1. Mg3Pt12Ag [P4/mmm, No. 123], Zn_Mg (site 1 of 2), site fraction 1/6: DFT-HSE06 substitution energy E_sub 0.97 eV
2. Hf2ZnN, slab cut parallel to the (11-20) plane, thickness t ≈ 10 Å (ordered-cell indices), Mg substitution at the outermost Zn sites: DFT-PBEsol mean nearest-neighbour distance 2.328 angstrom, thickness t measured between outermost atomic centres 8.924 angstrom, shortest interatomic distance between a substituted site and the remainder of the film 3.103 angstrom
3. HfTiZr4Ga4 [P4/m]: PET-OMat-S (machine-learned potential) ΔEf -0.51 eV per atom
4. Ta2NbWS8 [P-6m2, No. 187], neutral Nb_Ta, supercell size: 36 atoms, reference: pure elements: r²SCAN+D3(BJ) formation energy 0.00 eV